Calculated properties

Formula	Space group	System	Functional	Remark	Result
bare Al(111)	-	O atom (bonded to 3 Al of the surface) of the adsorbed product of the step OMe* → O* + CH3* (earlier: OMe is adsorbed alone), coverage 0.91 per nm²	PBEsol ΔSCF on r2SCAN+rVV10 geometries	not checked against measurements; the product may have lower forms	core-level O 1s binding-energy shift (relative to O bonded to H and C in gaseous MeOH, after adding the adsorbate-free surface's work function) -3.99 eV
hydroxylated α-Al2O3(0001), with 15.3 bridging OH per nm²	-	reaction O-H* + As(NMe2)3 → O-As(NMe2)2* + HNMe2 (first ligand exchange), 1.37 nm² cell	HSE06-D3(BJ)//r2SCAN+rVV10	r2SCAN+rVV10 missed its lab check on barriers; includes a rearrangement after desorption	overall barrier (largest rise from any state to a later one, desorption included) 1.21 eV
O vacancy in the near-interface region of amorphous HfO2 on a single WSe2 layer	-	a-HfO2 side, 3.2 Å from interface 1, site with 3 Hf nearest neighbors	HSE06+D3(BJ)	one site in one model; the defect moves or rebonds away from this site	net spin moment (charge state 0) 0.00 μB; shortest distance across the vacancy, Hf-Hf (charge state 0) 3.33 Å
amorphous HfO2 at zero adsorbate coverage	-	ligand transfer O* + SO2Cl2 → O-SO2Cl* + Cl*, which hands Cl to a top Hf atom (originally bonded to 5 O), surface area of 1.19 nm² per cell	rev-vdW-DF2//r2SCAN+rVV10	not checked against measurements; one patch of a glass that a learned potential made	activation barrier (from the adsorbed state) 0.43 eV; transition-state energy (relative to the separated reactants) -0.36 eV
a shorted capacitor of tetragonal (P4mm) PbZr0.5Ti0.5O3 (001) between Cr(001) electrodes	-	17 cation planes thick, ending in (Zr,Ti)O2, ordered alloy, bcc Cr strained to fit the film, abrupt single-domain model, at the interface that the polarization points away from	r2SCAN+rVV10	not checked against measurements	areal density of contacts from the film's O to the electrode's Cr 12.6 per nm²; shortest length of contacts from the film's O to the electrode's Cr 1.88 Å; mean length of contacts from the film's O to the electrode's Cr 1.88 Å; areal density of contacts from the film's Ti to the electrode's Cr 12.6 per nm²; shortest length of contacts from the film's Ti to the electrode's Cr 2.92 Å; mean length of contacts from the film's Ti to the electrode's Cr 2.92 Å
clean Cu(100)	-	ordered monolayer of the alcohol C10H5F17O (R-OH → RO* + ½ H2, R = 1H,1H,2H,2H-perfluorodecyl), coverage 2.63 molecules nm⁻², 1 per surface cell	optB88-vdW on rev-vdW-DF2 geometries	not checked against measurements	reaction energy per molecule (from the uncoated surface and the gas, negative if favourable) -1.58 eV
Ti5Si3	P63/mcm	Ir_Si	RPBE on r2SCAN geometries	not checked against measurements	solution energy (against bulk Ir and bulk Si) 0.74 eV
defect complex of Sn_In and F near the interface of amorphous HfO2 on amorphous In2O3	-	depth in a-In2O3 = 0.3 Å, relative to interface 1	r²SCAN	one site in one model; its depth differs with its charge; not checked against measurements	binding energy (positive if bound) relative to a free F atom (Fermi level at mid-gap of amorphous In2O3) 2.85 eV; binding energy (positive if bound) relative to a free F atom (Fermi level at the CBM of amorphous In2O3) 3.41 eV
bare InP(110)	-	etch step *InCl2 + Cl2(g) → *InCl2-Cl + Cl (on 1 P), where Cl is shared with In (Cl2 splitting its Cl-Cl bond; once the site has reacted with 2 Cl2), 1.47 nm² cell	r2SCAN+rVV10	the reference surface relaxed to a lower form	zero-point correction to the reaction energy (from the separated reactants to the product) 0.03 eV
wurtzite AlN	-	Hf_Al–Sc_Al complex, charge -1, spin 1, about Cs symmetry, nucleus: Al with 4 N at 1.87 to 1.92 Å, 4.63 Å from the atom with the most spin	HSE06	the isotropic part lacks core polarization	principal ²⁷Al hyperfine value (smallest in size) 6.05 MHz; principal ²⁷Al hyperfine value (middle in size) 6.08 MHz; principal ²⁷Al hyperfine value (largest in size) 7.18 MHz
cleavage of the Si–H bond in Si(SiH3)2F-H (Si cluster model) by aqueous NH2O⁻	-	plus 3 explicit H2O, etchant conc. 1 M, proceeding associatively	ωB97M-V/SMD//B3LYP-D4	this method missed its lab check; no saddle was found, so a constrained structure stands in for it	electronic energy of the first transition state relative to the separated reactants (Si-O forms and H transfer) -25.0 kJ/mol
amorphous 2:3:1 indium-gallium-zinc oxide	-	In atom (with a share of the trapped electrons; neighbours O at 2.10, 2.10 and 2.10 Å; nearest metal In at 2.83 Å; 2.84 Å from the defect) at interstitial H (charge -1; as a hydroxyl; nearest metals In at 2.6 Å, Ga at 2.6 Å, In at 2.7 Å, Ga at 2.8 Å and In at 2.8 Å)	LAK on r2SCAN geometries	such values missed their lab check, which had only other elements; a learned potential made the glass; metals trap two of the electrons, and in HSE06 such forms are almost never as stable as charge +1; includes a lasting rearrangement of the glass	quadrupole coupling C_Q of ¹¹⁵In -188 MHz; field-gradient asymmetry η 0.76